At the optB88-vdW//rev-vdW-DF2 level, CH3CHNCH3 adsorbed on Al-terminated RuAl(100) (remark: the same calculation in rev-vdW-DF2 missed its lab check on binding energies) shows a harmonic free energy of adsorption at 10 Pa (200 °C) of -0.17 eV, a harmonic free energy of adsorption at 10 Pa (300 °C) of 0.11 eV and a harmonic free energy of adsorption at 10 Pa (400 °C) of 0.39 eV.

At the DFT (r2SCAN) level, the Mg interstitial (Mg_i) in diamond cubic elemental silicon (net magnetization 0 μB (q = +2), 1 μB (q = +1)) (remark: depends on the cell's size; such values missed their lab check) shows an emission width at 0 K (electron capture at charge +2) of 0.03 eV and an emission width at 0 K (hole capture at charge +1) of 0.03 eV.